Calculations on one impact of a neutral 25 eV Ar atom on hydroxylated monoclinic HfO$_2$($\bar{1}$11) with 2.3 terminal OH and 2.3 bridging OH per nm², after 4.6 exchanges per nm² of OH for F (incident along the normal, on a line that passes 1.81 Å from O 0.2 Å below the top and 0.91 Å from O 1.0 Å below the top, slab at 0 K) with r²SCAN molecular dynamics (remark: one trajectory, not a mean) yield an E$_{kin}$ of the remaining atoms at the final time step (245 fs) of 8.66 eV, a potential-energy increase ΔE$_p$ in the final frame, at 245 fs of 9.46 eV and a cumulative energy removed by heat-bath damping at the end of the run (t = 245 fs) of 3.69 eV.